Simulation summary

Within r²SCAN, TiFeNiIr (Pmmm) is found to have a NN Fe–Ni separation of 2.60 Å and a NN Ti–Ir separation of 2.60 Å.
Within r²SCAN, Mg3Ag3Zn2Ga (P-62m) is found to have an Ag 4d electron count per atom (filled states) of 9.9, a centre of gravity of the occupied Ag 4d states with respect to the Fermi energy of -5.31 eV, a Zn 3d electron count per atom (filled states) of 10, a centre of gravity of the occupied Zn 3d states with respect to the Fermi energy of -7.78 eV, a Ga 4s electron count per atom (filled states) of 1.5 and a centre of gravity of the occupied Ga 4s states with respect to the Fermi energy of -6.41 eV.
Co12Zr2Si7 (No. 174) was studied in r²SCAN, where its Zr 4d electron count per atom (filled states) equals 3.1, its centre of gravity of the occupied Zr 4d states with respect to the Fermi energy equals -2.68 eV, its Co 3d electron count per atom (filled states) equals 8.0, its centre of gravity of the occupied Co 3d states with respect to the Fermi energy equals -2.06 eV, its Si 3p electron count per atom (filled states) equals 3.0 and its centre of gravity of the occupied Si 3p states with respect to the Fermi energy equals -4.13 eV.
SnCdCs2O4 (No. 82) was studied in r²SCAN, where its average volume of cesium atoms by Bader partitioning equals 33.1 Å³, its average volume of cadmium atoms by Bader partitioning equals 18.1 Å³, its average volume of tin atoms by Bader partitioning equals 14.0 Å³ and its average volume of oxygen atoms by Bader partitioning equals 17.8 Å³.
In2PdBa3 (No. 15) was studied in r²SCAN, where its N_5d(EF) of Ba in states/(eV·Ba atom) equals 0.57, its N_4d(EF) of Pd in states/(eV·Pd atom) equals 0.14, its N_5s(EF) of In in states/(eV·In atom) equals 0.023 and its N_5p(EF) of In in states/(eV·In atom) equals 0.81.
Within r2SCAN+U, FeCdLi2Cl6 (No. 1) is found to have an effective electron mass at 4° to the [1−1−1] direction of 3.1 m_e, an effective electron mass at 9° to the [11−1] direction of 4.2 m_e and an effective electron mass at 6° to the [1−11] direction of 34 m_e.
Within r²SCAN, ZnRhLa (No. 62) is found to have an unscreened intraband plasma energy of 3.65 eV, a minimum Drude plasma frequency over polarization directions of 3.05 eV, a lowest plasmon energy of 12.42 eV, a percentage of solar radiation absorbed by an opaque slab of 41 %, a daylight transmittance of a 10 nm film of 20 % and a hyperbolic bandwidth of 0.00 eV.
zinc selenate (No. 82) was studied in r²SCAN, where its average Zn Bader charge equals 1.42 e, its average Se Bader charge equals 3.00 e and its average O Bader charge equals -1.11 e.
SnCoS (No. 14) was studied in HSE, where its calculated E_gap equals 0.41 eV.
Within r²SCAN, Pt9V2Nb (No. 123) is found to have a magnetic moment per atom of 0.30 μB/atom.
CrAgKBr6 (No. 149) was studied in r2SCAN+U+rVV10, where its atomic volume equals 30.9 A^3/atom.
InLa2 (No. 62) was studied in r²SCAN, where its mass per unit volume equals 6.53 g/cm^3.
SrCaAg (I4mm) was studied in r²SCAN, where its E_form equals -0.17 eV per atom.
Within r2SCAN+rVV10, C18H15NO4 (P-1) is found to have an average electron effective mass of 2.50 m_e.
Zn2SrGe2 (No. 129) was studied in r²SCAN, where its mean interband ε″ (800–2500 nm) equals 13.
V2Si (Pnma) was studied in r²SCAN, where its density of states at the Fermi level equals 0.51 per eV per atom.
Within r2SCAN+U, NiCdK2F6 (No. 225) is found to have a largest on-site spin moment (sphere-integrated) of 1.74 μB.
CrBaKS4 (No. 11) was studied in r2SCAN+rVV10, where its calculated full band gap of the gapped spin channel equals 1.81 eV.
Within r²SCAN, Rh6CeGe4 (No. 187) is found to have an average Ce Bader charge of 1.60 e, an average Rh Bader charge of -0.45 e and an average Ge Bader charge of 0.27 e.
Within r2SCAN shifted to the HSE06 gap, ordered Na0.5Li1.5NpS3 (No. 12) is found to have a calculated E_onset − Eg of 0.11 eV, a threshold energy for direct absorption of 10 per micrometer of 2.97 eV, a coefficient of direct absorption for 589 nm light of 0.045 per μm and an ideal solar cell efficiency for a 0.5 μm thick absorber with direct absorption only of 17.6 %.
Within r²SCAN, Sc2La2Si2C (No. 139) is found to have an absolute value of the nuclear quadrupole coupling constant of scandium of 54.9 MHz, a frequency of the uppermost Sc NQR line of 11.8 MHz, an electric field gradient Vzz at Si of -0.02 ×10²¹ V/m², an electric field gradient Vzz at C of 0.63 ×10²¹ V/m² and a ηQ(C) of 0.00.
Sr2MgPuO6 (P21/c) was studied in r2SCAN shifted to the HSE06 gap + SOC, where its threshold energy for direct absorption of 1 per micrometer equals 3.75 eV, its calculated E_onset − Eg equals 0.08 eV, its threshold energy for direct absorption of 10 per micrometer equals 5.35 eV, its coefficient of direct absorption for 589 nm light equals 0.00 per μm and its ideal solar cell efficiency for a 0.5 μm thick absorber with direct absorption only equals 0.4 %.
Within r²SCAN, SnPb2F8 (No. 12) is found to have an electron effective mass along b of 0.48 m_e, an electron effective mass at 3° from the c axis of 1.3 m_e and an electron effective mass at 3° from the normal to the bc plane of 5.4 m_e.
CaPdZn2 (Cmcm) was studied in r²SCAN, where its average Ca Bader charge equals 1.38 e, its average Pd Bader charge equals -1.07 e and its average Zn Bader charge equals -0.15 e.